First-principles data

Compound, Space group, Case, Method, Remark, Result
AgMgCl3, "R-3, no. 148", "neutral silver-site vacancy, 40 atoms per supercell", r²SCAN, -, net spin moment of the cell 1 μB; largest spin moment on one atom 0.203 μB
scheelite-type BaWO4, I41/a, "Rb substituting for Ba, 1 in 4", RS-DDH, -, net spin moment of the cell 1 μB; largest spin moment on one atom 0.244 μB
NiAs-type MgTe, P63/mmc, "Ge substituting for Te, 1 in 24", mBJ, -, net spin moment of the cell 2 μB; largest spin moment on one atom 0.549 μB
Zn3CdS2Se2, "Amm2, no. 38", "substitutional arsenic on the sulfur site (next to 2 Cd and 2 Zn), dopant: As, 25%", PBEsol+D3(BJ), doubtful, net spin moment of the cell 0.054 μB; largest spin moment on one atom 0.024 μB
AgLuCs2Br6, "Fm-3m, no. 225", "neutral cesium-site vacancy, 30 atoms per supercell", PBEsol, -, net spin moment of the cell 0.947 μB; largest spin moment on one atom 0.096 μB
AgCsO, "I4/mmm, no. 139", "neutral copper interstitial, 36 atoms per supercell", PBEsol, -, net spin moment of the cell 1 μB; largest spin moment on one atom 0.181 μB
NiMg5O6, "C2/m, no. 12", "neutral oxygen-site vacancy (site 2 of 2), 36 atoms per supercell", PBEsol, "doubtful: the moment doesn't fit the electron count, so bands are partly filled on this k-mesh", net spin moment of the cell 5.84 μB; largest spin moment on one atom 1.505 μB
GaAl3Sb3As, "R3m, no. 160", "neutral aluminum on the arsenic site, 32 atoms per supercell", HSE06, doubtful, net spin moment of the cell 2 μB
lutetium dititanate (Lu2Ti2O7), "C2/m, no. 12", "substitutional calcium on the lutetium site, substitution level 1/6", PBEsol, "doubtful: the moment doesn't fit the electron count, so bands are partly filled on this k-mesh", net spin moment of the cell 0.624 μB; largest spin moment on one atom 0.053 μB
CrHf4N3, "P63/mmc, no. 194", "substitutional carbon on the nitrogen site (site 2 of 2), dopant: C, 16.7%", r²SCAN, doubtful, net spin moment of the cell 5.094 μB
Cr2BaK2O8, "R-3m, no. 166", "substitutional vanadium on the chromium site, substitution level 1/4", PBEsol, -, net spin moment of the cell 0.999 μB; largest spin moment on one atom 0.202 μB
Al3InP3As, "Pmm2, no. 25", "neutral aluminum-site vacancy (site 3 of 3), 32 atoms per supercell", PBEsol+D3(BJ), "doubtful: the moment doesn't fit the electron count, so bands are partly filled on this k-mesh", net spin moment of the cell 1.37 μB; largest spin moment on one atom 0.432 μB
Sr2FeNbO6, P21/c, "neutral Nb vacancy, 40-atom cell", PBEsol, "not the ground state; doubtful: the moment doesn't fit the electron count, so bands are partly filled on this k-mesh", net spin moment of the cell 14.26 μB; largest spin moment on one atom 3.103 μB
AcCsS2, "R3m, no. 160", "neutral actinium on the cesium site, 28 atoms per supercell", TASK, doubtful, net spin moment of the cell 1.993 μB
GaMnCu2Se4, "I-42m, no. 121", "neutral gallium-site vacancy, 32 atoms per supercell", HSE06, -, net spin moment of the cell 13 μB; largest spin moment on one atom 4.389 μB
Bi2MnTe4, "P-1, no. 2", "substitutional lead on the bismuth site (6-fold site), substitution level 1/8", PBEsol, not the ground state, net spin moment of the cell 19 μB; largest spin moment on one atom 4.151 μB
La2Cl5At, Pm, "neutral At interstitial, 32-atom cell", PBEsol, -, net spin moment of the cell 1 μB; largest spin moment on one atom 0.431 μB
copper(II) metasilicate (CuSiO3), "Pmma, no. 51", "substitutional titanium on the silicon site, dopant: Ti, 12.5%", mBEEF, not the ground state, net spin moment of the cell 8 μB; largest spin moment on one atom 0.716 μB
CaZnAsH, R-3m, "neutral H vacancy, 56-atom cell", PBEsol, "doubtful: the moment doesn't fit the electron count, so bands are partly filled on this k-mesh", net spin moment of the cell 0.750 μB; largest spin moment on one atom 0.080 μB
Sr2FeTaO6, Fm-3m, "N substituting for O, 1 in 24", r²SCAN, not the ground state; doubtful: two programs disagree under PBEsol, net spin moment of the cell 19 μB
scheelite-type CaMoO4, I41/a, "Lu substituting for Mo, 1 in 8", rev-vdW-DF2, -, net spin moment of the cell 3 μB; largest spin moment on one atom 0.450 μB
Ca2SnS4, Pbam, "neutral Ca vacancy, 28-atom cell", TM, -, net spin moment of the cell 1.999 μB; largest spin moment on one atom 0.168 μB
cubic magnesium dioxide, -, "substitutional rhenium on the magnesium site, substitution level 1/8", r²SCAN, -, net spin moment of the cell 3 μB; largest spin moment on one atom 0.665 μB
LiCsTeCl6, "P312, no. 149", "neutral cesium self-interstitial, 27 atoms per supercell", PBEsol, "doubtful: the moment doesn't fit the electron count, so bands are partly filled on this k-mesh", net spin moment of the cell 0.858 μB; largest spin moment on one atom 0.107 μB
tin(IV) oxide (SnO2), -, "substitutional indium on the tin site in a sheet, substitution level 1/12", r²SCAN, -, net spin moment of the cell 1 μB; largest spin moment on one atom 0.127 μB
NaCaYF6, P3, "neutral F interstitial, 27-atom cell", r²SCAN, -, net spin moment of the cell 1 μB; largest spin moment on one atom 0.523 μB
Ir3CrLa2P4, "P-4m2, no. 115", "neutral lanthanum-site vacancy, 30 atoms per supercell", mBEEF, not the ground state; doubtful, net spin moment of the cell 7.976 μB
Bi2SrO6, "P-31m, no. 162", "substitutional germanium on the bismuth site, substitution level 1/6", r²SCAN, -, net spin moment of the cell 1 μB; largest spin moment on one atom 0.154 μB
Ga2In5P4As3, "Cm, no. 8", "neutral arsenic-site vacancy (site 3 of 3), 42 atoms per supercell", PBEsol, "doubtful: the moment doesn't fit the electron count, so bands are partly filled on this k-mesh", net spin moment of the cell 0.750 μB; largest spin moment on one atom 0.068 μB
Y2Co12P7, P-6, "Ta substituting for Y (15-fold site), 1 in 4", r2SCAN+rVV10, "doubtful: the cells may differ in a second way, such as a distortion that only some of them made, so their differences needn't come from the stated change", net spin moment of the cell 16.05 μB
γ-trigermanium tetranitride, "Fd-3m, no. 227", "substitutional rhodium on the germanium site (4-fold site), substitution level 1/12", HSE06, doubtful, net spin moment of the cell 1 μB
AlCoMn2, "F-43m, no. 216", "substitutional tungsten on the cobalt site, dopant: W, 25%", PBEsol, "doubtful: the moment doesn't fit the electron count, so bands are partly filled on this k-mesh", net spin moment of the cell 5.235 μB; largest spin moment on one atom 2.213 μB